Computed values

1. gas-phase reaction ZrCl3(NHtBu) → ZrCl3 + NHtBu: a collision-limit estimate on ωB97M(2)//PBE0-D3(BJ) (remark: not checked against measurements) log10 of an upper bound on the high-pressure rate constant in s⁻¹ (200 °C) -25.6, log10 of an upper bound on the high-pressure rate constant in s⁻¹ (300 °C) -17.7, log10 of an upper bound on the high-pressure rate constant in s⁻¹ (400 °C) -12.1
2. the gas-phase reaction Sn(vinyl)Cl3 → SnCl3 + vinyl: a collision-limit estimate on ωB97M-V//PBE0-D3(BJ) (remark: not checked against measurements) log10 of an upper bound on the high-pressure rate constant in s⁻¹ (200 °C) -15.1, log10 of an upper bound on the high-pressure rate constant in s⁻¹ (300 °C) -9.1, log10 of an upper bound on the high-pressure rate constant in s⁻¹ (400 °C) -4.9